* amorphous InGaZnO4 (cooled at 270 K/ps), O atom (bonded to 2 In and 1 Ga; 2.65 Å from the defect) at interstitial H (charge -1; as a hydroxyl; nearest metals Zn at 2.4 Å, Ga at 2.4 Å, Ga at 2.5 Å, In at 2.7 Å and Zn at 2.7 Å): HSE06 on r²SCAN geometries (remark: such values missed their lab check; a learned potential made the glass; the structure isn't a minimum in HSE06; it may ionize in a larger cell; metals trap two of the electrons, and in HSE06 such forms are almost never as stable as charge +1) NQCC C_Q for ¹⁷O 4.10 MHz